Simulation summary

compound  system  method  remark  result
alpha-cristobalite SiO₂ (101) surface, single silanol coverage 4.9 /nm²  reaction O-Mg(EtCp)* + O3 → O-Mg(EtCpO3)* (oxidant's insertion; following O-H* + Mg(EtCp)2 → O-Mg(EtCp)* + EtCpH; the grafted Mg is bonded to one O and one OH of the surface), surface cell area 1.63 nm²  RPBE//r2SCAN+rVV10  not checked against measurements  precursor-state adsorption energy before reaction (negative = bound) -0.06 eV; overall reaction energy, from the separated reactants to the product -0.34 eV; reaction energy relative to the separated reactants, product at the best site found -0.38 eV
Ge(111), with one F on each top Ge atom  etch step (*Ge)2GeF2 + HCl(g) → (*Ge)GeClF2 + *GeH (HCl breaking the Ge-Ge back bond; once the site has reacted with 1 F2), 1.25 nm² cell  rev-vdW-DF2//r2SCAN+rVV10  not checked against measurements; an adsorbed atom starts beneath the surface  adsorption energy of the unreacted molecule (negative = exothermic) -0.20 eV; reaction energy relative to the separated reactants, at the most favorable site found -0.04 eV
F-terminated Si(110) (one F per surface Si atom)  etch step (*Si)(*SiF)SiF2 + H2O(g) → (*Si)SiF2(OH) + *SiHF (H2O breaking the Si-Si chain bond; once the site has reacted with 1 F2), 1.25 nm² supercell  HSE06-D3(BJ)//r2SCAN+rVV10  not checked against measurements  adsorption energy of the pre-reaction complex (negative if exothermic) -0.42 eV; energy of the product state with respect to the non-interacting reactants -0.70 eV; reaction energy at the most favourable site found (product relative to separated reactants) -0.79 eV